Calculated properties

According to r²SCAN ΔSCF, an In atom (neighbours O at 2.14, 2.14, 2.15, 2.40 and 2.49 Å; H at 1.80 Å; nearest metal In at 3.16 Å; 1.8 Å from the defect) at an O vacancy holding one H (charge +1; as H on metal; the missing O was bonded to 3 In; nearest metals In at 2.0 Å, In at 2.5 Å, In at 3.2 Å, In at 3.3 Å and Ga at 3.5 Å) in amorphous In-Ga-Zn oxide (In:Ga:Zn = 3:2:1) (remark: not checked against measurements; a learned potential made the glass; without the cell's charged background, about 0.2 eV higher per unit of positive charge) has a core-level In 3d binding-energy shift (relative to its element's mean in the defect-free film) of 0.06 eV.

According to HSE06, a pair made of the O vacancy and a La-for-Zr substitution in zirconium silicate (I4_1/amd, no. 141) (charge -2, spin 1/2, about Cs symmetry, nucleus: Zr with 7 O at 2.13 to 2.32 Å, with the most spin) (remark: hardly checked against measurements for such a metal; much of the isotropic part may be the PAW potential's error; the isotropic part is numerically unsure by about 3 MHz; the orbital term is left out, and may be large; the isotropic part lacks core polarization) has an isotropic ⁹¹Zr hyperfine coupling a of -0.83 MHz.

At the r²SCAN+rVV10 level, one triplet O2 molecule in Ga2O3 in non-crystalline form (at one cell's bottleneck, in a ring of 6 Ga and 6 O atoms, centred 1.56 Å from the nearest atom of the undisturbed glass, closest contact O to O 2.32 Å, at the transition state) (remark: a learned potential made the glass; bonds of the glass change; the search can miss sites where the gas takes an electron or reacts) shows a Bader charge of the molecule of -0.18 e, a share of the free molecule's spin that stays on it of 0.91, a bond length in the molecule of 1.243 Å, a largest displacement of an atom of the glass of 1.08 Å and a strain energy of the glass of 1.79 eV.

According to r²SCAN, Bi-substituted In2O3 (Ia-3, 6.25% of the In sublattice, dopant concentration 1.9×10²¹ cm⁻³) (periodic neutral doping, 6 O neighbour shell, cell fixed at the r2SCAN lattice of the undoped host, site symmetry -3) (remark: not checked against measurements; another form is close in energy, and other methods may prefer it) has a mean nearest-neighbor distance of Bi of 2.324 Å, a displacement of Bi from the lattice site of 0.00 Å, a mean nearest-neighbor distance of the replaced atom in the undoped host of 2.183 Å, a mean linear lattice strain if the cell were freed of 0.599 %, a linear lattice strain per dopant density of 3.14 Å³ and a calculated change in the band gap from the dopants' lattice strain alone of -0.102 eV.

At the ωB97X-D3(BJ) level, gaseous Mo(CO)5(NMe3)⁻ (doublet, in loosely held pieces, anion of: pentacarbonyl(trimethylamine)molybdenum) shows a Hirshfeld charge on the Mo atom of 0.14 e and a Hirshfeld spin population on the Mo atom of 0.28.

According to HSE06, a pair made of an Y-for-Zr substitution and a F-for-O substitution in ordered Hf0.5Zr0.5O2 (Pc, no. 7) (polar orthorhombic phase, Hf and Zr in alternate (001) planes, charge +1, spin 1/2, on the O site with 1 Hf and 2 Zr at a mean 2.11 Å, about C1 symmetry, nucleus: O with 2 Hf at 2.09 to 2.13 Å and 1 Zr at 2.19 Å, 2.7 Å from the atom with the most spin) (remark: a lower, rearranged state exists) has a net p spin on the atom (in its PAW sphere) of 0.040 electrons.

At the r²SCAN on HSE06 geometries level, a pair made of a Be-for-B substitution and a Be-for-B substitution in c-boron nitride (charge -1, spin 1/2, about C2v symmetry, nucleus: N with 3 B at 1.53 to 1.55 Å and 1 Be at 1.68 Å, 2.6 Å from the atom with the most spin, mean of 2 alike) (remark: in a test radical the isotropic part was over 25% off the all-electron value) shows an isotropic ¹⁴N hyperfine coupling a of 10.1 MHz and an axial ¹⁴N hyperfine coupling b (A∥ = a + 2b) of 6.18 MHz.

According to r²SCAN, a Fe-for-In substitution in ordered In0.5Al0.5P (P-4m2, no. 115) has a unpaired electrons (charge 0) of 5, a unpaired electrons (charge -1) of 4, a local moment on the Fe atom (charge 0, in its PAW sphere) of 3.62 μB and a local moment on the Fe atom (charge -1, in its PAW sphere) of 3.26 μB.

At the RPBE//r²SCAN+rVV10 level, the etch step Br2(g) → Br (held as an anion, near the surface but with no covalent bond to it) + Br (on the site's own Ge and its neighbour Ge), with the surface's Ge-Ge parted (the first reaction of Br2 near the Ge-Ge back bond of (*Ge)(*GeH)2GeBr) on Ge(110) capped by a monolayer of H, one on each topmost Ge (A = 1.36 nm² per surface cell) (remark: not checked against measurements) shows an adsorption energy before reaction (negative if bound) of -0.03 eV and a reaction energy (from the separated reactants to the product) of 1.02 eV.

At the r²SCAN level, a pair made of a Zn antisite on the Ga site and a N-for-O substitution in IGZO (P2/m, no. 10) (ordered cation arrangement, at the O site with 2 Ga and 2 Zn nearest neighbours, mean distance 1.99 Å, net magnetization 2 μB in charge state +2 and 1 μB in charge state +1, metastable structure in charge state +2) (remark: one charge is never the lowest (negative U); this method missed its lab check) shows a transition level above valence band (+2/+1) of 0.22 eV and a transition level below conduction band (+2/+1) of 1.58 eV.

According to a mean-field microkinetic model on r²SCAN+rVV10//rev-vdW-DF2 (worse than guessing on published processes), MoO2Br2/N2H4 thermal ALD of Mo2N on Mo/N-terminated β-Mo2N(001) (doses: 10 Pa for 2 s then 100 Pa for 10 s, with 5 s purges) (remark: this model missed its lab check; the model lacks some of a nitride's states, so a lack of growth may be false; saturation is unsure, as dense layers rebuild the surface; no growth of Mo2N; that may be false, as this functional puts deposition too far uphill) has a net Mo growth per cycle (100 °C) of 0.00 atoms/nm², a net N growth per cycle (100 °C) of 0.00 atoms/nm², a net Mo growth per cycle (200 °C) of 0.00 atoms/nm², a net N growth per cycle (200 °C) of 0.00 atoms/nm², a net Mo growth per cycle (300 °C) of 0.00 atoms/nm² and a net N growth per cycle (300 °C) of 0.00 atoms/nm².

According to transition-state theory on PBEsol with r²SCAN+rVV10's prefactor, the Mg monomer on monolayer WSe2 (remark: the same calculation in r2SCAN+rVV10 missed its lab check on barriers; only a scale, as the barrier is under 3 kT) has a rate per path of hopping in the easiest direction (25 °C) of 3.1e+11 s⁻¹, a rate per path of hopping in the easiest direction (100 °C) of 5.1e+11 s⁻¹, a rate per path of hopping in the easiest direction (250 °C) of 9.1e+11 s⁻¹ and a rate per path of hopping in the easiest direction (400 °C) of 1.3e+12 s⁻¹.

At the HSE06 level, a pair made of the Ga vacancy and a Mn-for-Ga substitution in gallium nitride (charge +1, spin 2, about C1 symmetry, nucleus: N with 3 Ga at 1.93 Å, 3.89 Å from the atom with the most spin) (remark: a state with opposed spins is lower; the ground state is unsure) shows an isotropic ¹⁴N hyperfine coupling a of 9.27 MHz, an axial ¹⁴N hyperfine coupling b (A∥ = a + 2b) of 9.46 MHz, a quadrupole coupling eQVzz/h of ¹⁴N of 4.14 MHz, a field-gradient asymmetry η of 0.05, a net spin on the atom (in its Voronoi cell) of 0.836 electrons and a net s spin on the atom (in its PAW sphere) of 0.024 electrons.

According to HSE06, In on Hf's site next to interstitial Cu in monoclinic HfO2 (P21/c) (charge +1, spin 1/2, about C1 symmetry, nucleus: In with 7 O at 2.11 to 2.38 Å and 1 Cu at 2.51 Å, part of the defect, 2.51 Å from the atom with the most spin) (remark: the isotropic part lacks core polarization) has an isotropic ¹¹⁵In hyperfine coupling a of -23.6 MHz and an axial ¹¹⁵In hyperfine coupling b (A∥ = a + 2b) of -0.70 MHz.

At the r²SCAN+rVV10//rev-vdW-DF2 level, Rh(Me-amd)(CO)2(ads) → Rh(CH3NC(CH3)NCH2)(CO)2(ads) + H(ads) on the Rh(111) surface precovered with 11.4 Al atoms per nm² (1.57 nm² cell, Me-amd: N,N'-dimethylacetamidinate) (remark: the same calculation in rev-vdW-DF2 missed its lab check on clean surfaces' barriers; the layer has a lower arrangement that the search missed; the surface itself rearranges; the search may have missed a lower arrangement of the layer; the slab's lower magnetic state isn't used; it binds differently on the clean surface) shows an energy of the transition state less that on the clean surface, both relative to the gas of 0.15 eV.

At the HISS level, an Au-for-Si substitution in 3C-silicon carbide (F-43m, no. 216) (M_tot = 2 μ_B at q = +1, M_tot = 3 μ_B at q = 0) (remark: such values missed their lab check) shows a vertical emission energy if radiative (electron capture at charge +1) of 1.81 eV, a vertical photoionization energy (electron release from charge 0) of 2.31 eV, a vertical emission energy if radiative (hole capture at charge 0) of 0.44 eV and a vertical photoionization energy (hole release from charge +1) of 0.94 eV.

According to G0W0@ωB97X-D3(BJ)//ωB97X-D3(BJ), gaseous MnI(CO)4 (name: tetracarbonyliodomanganese) (remark: not checked against measurements) has a binding energy of occupied level 13 (counted from the highest, with levels of like energy grouped) of 19.5 eV, a binding energy of occupied level 14 (counted from the highest, with levels of like energy grouped) of 19.9 eV, a binding energy of occupied level 15 (counted from the highest, with levels of like energy grouped) of 20.6 eV and a binding energy of occupied level 16 (counted from the highest, with levels of like energy grouped) of 35.5 eV.

At the HSE06 on r²SCAN geometries level, a Zn atom (bonded to 5 O; to 6 O without the defect; 2.36 Å from the defect) at an O vacancy holding one H (charge +1; as H on metal; the missing O was bonded to 4 Zn; nearest metals Zn at 1.8 Å, Zn at 1.8 Å, Zn at 2.0 Å, Zn at 2.4 Å and Zn at 3.1 Å) in non-crystalline In-Zn oxide of metal composition In:Zn = 1:2 (remark: such values missed their lab check; a learned potential made the glass) shows a quadrupole coupling C_Q of ⁶⁷Zn of -24.6 MHz.

According to r²SCAN, Be at an Ta site in a-Ta39Al14N47 (averaged over sites) (remark: not checked against measurements; a learned potential made the glass; only 2 sites gave a value; sites were chosen for an easy hop of the host's atom) has a barrier to hop into a neighbouring Ta vacancy of 0.25 eV.

At the r²SCAN (VASP) level, W on Sc's site at the antiphase boundary on (111) in Al3Sc (Pm-3m) (with a shift of 1/2[1-10], relative to its site in the bulk) (remark: not checked against measurements; the reference site may not be converged) shows a site energy (1.2 Å from the fault's middle, beside 11 Al and 1 Sc) of -0.890 eV, a site energy (3.5 Å from the fault's middle, beside 12 Al) of -0.170 eV, a site energy (5.9 Å from the fault's middle, beside 12 Al) of 0.058 eV and a site energy (8.3 Å from the fault's middle, beside 12 Al) of -0.069 eV.

According to transition-state theory on r²SCAN+rVV10, the reaction Ti-O + NH3 → Ti-NH2 + H-O of one molecule with one Ti-O bond in SrTiO3 in non-crystalline form (for cleavage of one typical 1.78 Å bond between the Ti under attack (bound to 4 O) and the departing O (bound to 1 Ti and 3 Sr, at 99°, 108° and 133° to that bond)) (remark: not checked against measurements; a learned potential made the glass; other bonds change too; may be several orders of magnitude too high; the search is unsure in glasses with a metal; includes the molecule's move from another atom, where it may react more easily; the attacked bond doesn't fully break; no tunnelling or back reaction) has a log10 of the rate constant in s⁻¹ (once the molecule is beside the bond, 25 °C) of -11.3.

According to HSE06 ΔSCF on r²SCAN+rVV10 geometries, an N atom (in a molecule with no bond to the surface; bonded to 2 C and Hf; accepting an H bond from O; one of 4 alike) of intact adsorbed Hf(NEtMe)4 on (0001)-oriented α-Al2O3 with its surface hydroxylated to 15.3 bridging OH per nm² (surface concentration Γ = 0.73 nm⁻²) (remark: not checked against measurements) has a core-level N 1s binding-energy shift (relative to N bonded to 2 C and Hf in gaseous Hf(NEtMe)4) of -0.54 eV.

According to r²SCAN, a Ta-for-Si substitution in iridium monosilicide (Pnma, no. 62) has a Bader charge of Ta of 1.74 e, a magnetic moment of Ta of 0 μB, a relaxation volume of 7.8 Å³, a shortest Ta-Ir distance of 2.50 Å and a shortest Ta-Si distance of 2.85 Å.

According to HSE06-D3(BJ)//r²SCAN+rVV10 with a CCSD(T) cluster correction, the etch step (*O)2SiCl2 + HF(g) → (*O)SiCl2F + *OH (HF breaking the Si-O back bond; once the site has reacted with 1 HCl) on Cl/α-cristobalite SiO2(101) at a coverage of 4.9 nm⁻² (1.63 nm² slab model) (remark: not checked against measurements) has an adsorption energy before reaction (negative if bound) of -0.16 eV and a reaction energy (from the separated reactants to the product) of 0.33 eV.

According to optB88-vdW//rev-vdW-DF2, the bond-breaking step MoOCl4* → MoCl4* + O* on silicon-precovered molybdenum (321), 5.4 Si nm⁻² (lateral cell area: 1.11 nm²) (remark: the same calculation in rev-vdW-DF2 missed its lab check on clean surfaces' barriers; it may split as it lands; the barrier may be too high, as the path starts above the reactants' lowest state; further bonds break past the saddle) has an activation barrier from the adsorbed reactant of 0.56 eV.

At the DD-r²SCAN level, a Se-for-O substitution in zinc oxide (global-minimum configuration found for each charge state) (remark: not checked against measurements) shows a transition level above valence band (+2/+1) of 0.58 eV, a pressure coefficient of the transition level's height above the valence band (+2/+1) of -28 meV/GPa and a pressure coefficient of the transition level's depth below the conduction band (+2/+1) of 44 meV/GPa.

According to r²SCAN+rVV10, lithium-substituted zincblende ZnO with a cation-site dopant fraction of 4.17% balanced by vacancies at 2.08% of the oxygen positions (zero stress, one Zn46Li2O47 special quasirandom structure (SQS)) has an effective coordination number of Zn of 3.9, a mean bond length of Zn of 1.960 Å, an effective coordination number of Li of 3.5, a mean bond length of Li of 1.911 Å, an effective coordination number of O of 4.0 and a mean bond length of O of 1.959 Å.

At the ωB97M-V/C-PCM//B3LYP-D4 level, the combined attack of HF and H3O⁺ on a Si(GeH3)3-GeH3 cluster representing SiGe with Si–Ge bond rupture in aqueous medium (explicit solvation by 3 extra waters, 1 molar etchant in preassociated form, direct channel, not via an adduct) (remark: this method missed its lab check) shows a Gibbs energy of the reactant complex relative to the separated reactants (25 °C) of 60.5 kJ/mol, a Gibbs energy of the transition state relative to the separated reactants (Si-F forms, Si-Ge breaks and 3 H transfers, 25 °C) of 176.4 kJ/mol and a Gibbs energy of the product complex relative to the separated reactants (25 °C) of -5.2 kJ/mol.

According to r²SCAN+rVV10, monoclinic (P21/c) Hf0.5Zr0.5O2 with S on 1.56% of the anion sites (stress-free, one quasi-random Hf16Zr16O63S cell) has a density of 8.006 g/cm³ and an effective polar phonon frequency of 340 cm-1.

According to PBEsol ΔSCF on HSE06 geometries, an O atom (bonded to 2 Si at 1.65 Å with an angle of 134°; 1.5 Å from the defect's centre; 0.9 Å into the amorphous SiO2 from the interface at the Si face (0001) of 4H-SiC) at an O vacancy with added H (charge 0; spin moment 1 μB; 1.6 Å into the amorphous SiO2 from the interface at the Si face (0001) of 4H-SiC) in a stack of SiO2 (nitrided) on SiC (4H polytype, polar planes) (remark: atoms' shifts narrowly missed their lab check; one small model of the interface; the mean of any spin-split line; a lower structure may be missing) has a core-level O 1s binding-energy shift (relative to the mean line inside the amorphous SiO2 without the defect) of -0.74 eV.

According to r²SCAN+rVV10 with HSE06 band edges, an Au interstitial defect in ordered Mg0.75Cd0.25Te (P-43m, no. 215) (atomically ordered alloy) (remark: a lower state may be missing) has a zero phonon line (hole capture at charge -1) of 1.86 eV, a relaxation energy (hole capture at charge -1) of 0.34 eV and an emission width at 300 K (hole capture at charge -1) of 0.32 eV.

According to r²SCAN, a pair made of the Al vacancy and a Mg-for-Al substitution in rhombohedral perovskite lanthanum aluminate (global-minimum configuration found for each charge state) (remark: rough, as the host's stress is far from linear; not checked against measurements) has a lowest principal value of the elastic dipole (positive if it expands the crystal) (charge -2, Fermi level at the valence band top) of 2.5 eV, a middle principal value of the elastic dipole (positive if it expands the crystal) (charge -2, Fermi level at the valence band top) of 20.8 eV and a highest principal value of the elastic dipole (positive if it expands the crystal) (charge -2, Fermi level at the valence band top) of 24.0 eV.